[r2SCAN] a-InGaZnO4 obtained at a quenching rate of 270 K ps⁻¹, O atom (bonded to 1 In and 3 Ga; 3.72 Å from the defect) at interstitial H (charge +1; as a hydroxyl; nearest metals Ga at 2.4 Å, Zn at 2.5 Å, Zn at 2.6 Å, In at 2.9 Å and Zn at 2.9 Å) (remark: not checked against measurements; a learned potential made the glass; includes a lasting rearrangement of the glass; without the cell's charged background, about 0.2 eV higher per unit of positive charge; with the core hole its sign may differ): initial-state O 1s binding-energy shift (relative to its element's mean in the defect-free film) = 0.60 eV, initial-state O 1s binding-energy shift (relative to the same atom without the defect) = 0.10 eV